Computed values

Q: What does PBE give for the (100) face of LaIrSi3 [I4mm] (t_film = 4.3 Å)?
A: The surface energy is 1.3 J m⁻².

Task: estimate the PBEsol result for neutral V_Hf in ordered Hf0.5Zr0.5N [P4/mmm] (-0.8% biaxial strain in the (001) plane, 32-atom supercell).
Answer: DOS within ~0.4 eV of EF 0.292 states/eV per atom